Simulation summary

C4H21NO6 (P21/m, monoclinic), at 0.5 GPa
functional: CHGNet 0.3.0+D3(BJ) (machine-learned potential)
remark: without LO-TO splitting
top optical phonon: 3263 cm⁻¹

KGaSnS4 (I-4, tetragonal)
functional: SevenNet-l3i5 (machine-learned potential)
remark: without LO-TO splitting
top optical phonon: 342 cm⁻¹

Mg3ZnSe2Te2 (R3m, rhombohedral)
functional: PBEsol
remark: without LO-TO splitting
top optical phonon: 314 cm⁻¹

Rb2Pb2PAs (P3m1, trigonal)
functional: r2SCAN
remark: without LO-TO splitting
top optical phonon: 264 cm⁻¹

La3ZrIr2Rh2 (P4mm, tetragonal)
functional: PET-OMAD-S (machine-learned potential)
remark: without LO-TO splitting
top optical phonon: 196 cm⁻¹

TaRuCo (P63/mmc, hexagonal)
functional: PET-OMat-S (machine-learned potential)
remark: without LO-TO splitting
top optical phonon: 244 cm⁻¹

Ag6Cu (C2/m)
functional: EAM (force field)
remark: without LO-TO splitting
top optical phonon: 174 cm⁻¹

Sr3CuRuO6 (C2/c, monoclinic)
functional: PET-OMat-S (machine-learned potential)
remark: without LO-TO splitting
top optical phonon: 604 cm⁻¹

La3TeO3 (R-3)
functional: SevenNet-l3i5 (machine-learned potential)
remark: without LO-TO splitting
top optical phonon: 400 cm⁻¹

Sr2ZrAu3Sb4 (P-4m2, tetragonal)
functional: PBEsol
remark: without LO-TO splitting
top optical phonon: 209 cm⁻¹

C14H12N2O4 (P-1), at 3 GPa
functional: r²SCAN+D3(BJ)
remark: without LO-TO splitting
top optical phonon: 3264 cm⁻¹

Hg2ZnSeTe2 (P3m1, trigonal)
functional: Stillinger-Weber (force field)
remark: without LO-TO splitting
top optical phonon: 294 cm⁻¹

Mg2PdAl (P63/mmc, hexagonal)
functional: EAM (force field)
remark: without LO-TO splitting
top optical phonon: 304 cm⁻¹

VMo2NbSe8 (P2/m, monoclinic)
functional: PET-OMAD-S (machine-learned potential)
remark: without LO-TO splitting
top optical phonon: 326 cm⁻¹

RbGeCl3 (Cmcm, orthorhombic)
functional: PET-MAD-S 1.6 (machine-learned potential)
remark: without LO-TO splitting
top optical phonon: 225 cm⁻¹

PbBrCl (Cmmm, orthorhombic), on the lattice of CaBrCl
functional: PBEsol
remark: without LO-TO splitting
top optical phonon: 290 cm⁻¹

SrMg5 (P6/mmm)
functional: HSE12s
remark: without LO-TO splitting
top optical phonon: 278 cm⁻¹

NpP (P63/mmc)
functional: PET-OMat-S (machine-learned potential)
remark: doubtful: it relaxed to a cell whose proportions differ from the given one's by over 8%; without LO-TO splitting
top optical phonon: 247 cm⁻¹

PdPt3Ge8 (Pm-3m)
functional: SevenNet-l3i5 (machine-learned potential)
remark: without LO-TO splitting
top optical phonon: 183 cm⁻¹

TiCo4Al3 (I4/mmm, tetragonal)
functional: EAM (force field)
remark: without LO-TO splitting
top optical phonon: 311 cm⁻¹

Ni3Pd3Ga2 (Pmmm, orthorhombic)
functional: r2SCAN
remark: without LO-TO splitting
top optical phonon: 253 cm⁻¹

Zn2HfZrN4 (P2/m, monoclinic)
functional: PET-MAD-S 1.6 (machine-learned potential)
remark: without LO-TO splitting
top optical phonon: 648 cm⁻¹

VMnFeIn (F-43m)
functional: PBEsol
remark: doubtful; without LO-TO splitting
top optical phonon: 263 cm⁻¹

Ca8Co (Fm-3m)
functional: LDA
remark: without LO-TO splitting
top optical phonon: 216 cm⁻¹

HfTi2N (Cmmm, orthorhombic)
functional: PBEsol
remark: without LO-TO splitting
top optical phonon: 664 cm⁻¹

HfPtIn5 (P4/mmm, tetragonal)
functional: vdW-DF-C09
remark: without LO-TO splitting
top optical phonon: 173 cm⁻¹

Si (C2/m, monoclinic), +1.2% biaxial strain in the (010) plane
functional: HSE06
remark: without LO-TO splitting
top optical phonon: 540 cm⁻¹
experimental value: unstrained Si (Fd-3m): highest zone-centre phonon 520 cm⁻¹ (Raman scattering)

Sc2NbSbO8 (Cmmm, orthorhombic)
functional: SevenNet-0 (machine-learned potential)
remark: without LO-TO splitting
top optical phonon: 749 cm⁻¹

SnH3BCl5NSi (P21/m, monoclinic)
functional: rVV10
remark: without LO-TO splitting
top optical phonon: 1961 cm⁻¹

SrCuSBr (P4/nmm)
functional: PET-MAD-S 1.6+D3(BJ) (machine-learned potential)
remark: without LO-TO splitting
top optical phonon: 200 cm⁻¹

Cu12In3Sn (P4/mmm, tetragonal)
functional: SevenNet-l3i5 (machine-learned potential)
remark: without LO-TO splitting
top optical phonon: 192 cm⁻¹

Mg2Fe3Al (R-3m)
functional: LDA
remark: without LO-TO splitting
top optical phonon: 437 cm⁻¹